Calculated properties

When Ag2Ti in P4/nmm, tetragonal is calculated with hybrid DFT (HSE06), the G_VRH is 41.08 GPa, the E_VRH is 108.2 GPa, the second-order elastic constant C11 is 201.4 GPa, the second-order elastic constant C12 is 29.65 GPa, the second-order elastic constant C13 is 75.27 GPa and the second-order elastic constant C33 is 127.2 GPa. When HfLiRbF6 in P312, trigonal is calculated with PET-MAD-S 1.6 (machine-learned potential), the G_VRH is 13.18 GPa, the E_VRH is 34.28 GPa, the second-order elastic constant C11 is 52.14 GPa, the second-order elastic constant C12 is 22.85 GPa, the second-order elastic constant C13 is 17.19 GPa and the second-order elastic constant C33 is 42.12 GPa. We ran MACE-MPA-0 (machine-learned potential) on VW5N6 in P-6m2, hexagonal and found that its G_VRH is 197.3 GPa, its E_VRH is 516.2 GPa, its second-order elastic constant C11 is 754.8 GPa, its second-order elastic constant C12 is 387.1 GPa, its second-order elastic constant C13 is 233.6 GPa and its second-order elastic constant C33 is 826.2 GPa. When Sr2N2Cl in C2/c is calculated with PET-OMAD-S (machine-learned potential), the G_VRH is 25.96 GPa, the E_VRH is 65.43 GPa, the ν (Hill average) is 0.260, the longitudinal acoustic velocity (polycrystalline average) is 4.414 km/s, the S-wave velocity of the polycrystalline material is 2.512 km/s and the Debye temperature from elastic constants is 310.1 K. We ran PET-OMat-S (machine-learned potential) on GaNi2Sc3 in P4/mmm, tetragonal and found that its G_VRH is 45.02 GPa, its E_VRH is 116.7 GPa, its second-order elastic constant C11 is 150.0 GPa, its second-order elastic constant C12 is 64.29 GPa, its second-order elastic constant C13 is 75.08 GPa and its second-order elastic constant C33 is 130.1 GPa. When CuIrY2C in P4/mmm, tetragonal is calculated with PET-OMat-S (machine-learned potential), the G_VRH is 57.63 GPa, the E_VRH is 148.3 GPa, the second-order elastic constant C11 is 203.7 GPa, the second-order elastic constant C12 is 32.78 GPa, the second-order elastic constant C13 is 53.51 GPa and the second-order elastic constant C33 is 422.9 GPa. When GaBN2 in Cm is calculated with PET-OMAD-S (machine-learned potential), the G_VRH is 162.0 GPa, the E_VRH is 400.1 GPa, the largest normal-mode wavenumber at the simulation cell's Brillouin-zone center is 1003 1/cm, the formation energy referenced to the P63mc phases of GaN and BN is 344.5 meV/atom, the ν (Hill average) is 0.235 and the empirically estimated Vickers hardness is 24.46 GPa. When Mo6RuCo in Pm-3 is calculated with PET-OMat-S (machine-learned potential), the G_VRH is 100.0 GPa, the E_VRH is 265.5 GPa, the second-order elastic constant C11 is 417.6 GPa, the second-order elastic constant C12 is 174.5 GPa, the second-order elastic constant C44 is 87.81 GPa and the ν (Hill average) is 0.327.